Calculated properties

At the r²SCAN+rVV10 level, the reaction Sn (adatom) + As (top layer) → Sn (top layer) + As (adatom) (incorporation of an adatom) on clean As-terminated Si(001)-(2×1) (in-plane supercell area 2.36 nm²) shows a ⟨r⟩ of the Sn–host bonds with Sn in the adatom position of 2.69 angstrom and an average Sn–host bond length for Sn in the top layer of 2.65 angstrom. At the harmonic transition-state theory on optB88-vdW//rev-vdW-DF2 level, CC(O)O(ads) → CO2(ads) + C(ads) on Mo(110) (remark: the same calculation in rev-vdW-DF2 missed its lab check on barriers) shows a log10 of the forward rate constant in s⁻¹ at 200 °C of 3.5, a log10 of the forward rate constant in s⁻¹ at 300 °C of 5.4, a log10 of the forward rate constant in s⁻¹ at 400 °C of 6.7 and a log10 of the reverse reaction rate per site in s⁻¹ at unit coverages and 300 °C of 0.6. According to ωB97X-D3(BJ), gaseous GaMe2(OtBu)⁺ (doublet, cation of: (tert-butoxo)dimethylgallium) has a central atom–ligand distance d(Ga–C) of 1.928 angstrom, a Ga–O interatomic distance of 1.995 angstrom, a C–Ga–C angle of 150 °, a smallest C–Ga–O valence angle of 104 ° and a widest C–Ga–O angle of 106 °. According to HSE06 on r²SCAN geometries, an O atom (neighbours Zn at 2.01 Å (which has 4 O), In at 2.13 Å (4 O), In at 2.17 Å (5 O), Zn at 2.24 Å (5 O); 3.65 Å from the defect) at an O vacancy (charge +1; the missing O was bonded to 3 In; nearest metals In at 2.1 Å, In at 2.2 Å, In at 2.6 Å, In at 3.3 Å and Zn at 3.5 Å) in amorphous 2:1:2 indium-gallium-zinc oxide (remark: not checked against measurements; a learned potential made the glass; this form is never the stable one in HSE06) has a contact hyperfine parameter for O-17 of -32.5 MHz, a ¹⁷O hyperfine principal value (smallest in magnitude) of -22.0 MHz, an intermediate-magnitude principal component of the oxygen-17 hyperfine interaction of -22.1 MHz and a principal ¹⁷O hyperfine coupling constant of largest magnitude of -53.3 MHz.